DFT results

Within HSE06 hybrid DFT, Ba₂MnO₆Ti (P4/mmm, #123) (on the lattice of Ba2ZrMnO6) is found to have a net spin moment of 0.32 μB/atom.
AlNi₂Ti (Fm3̄m, #225) was studied in DFT-LDA, where its V/N equals 12.0 Å³ per atom.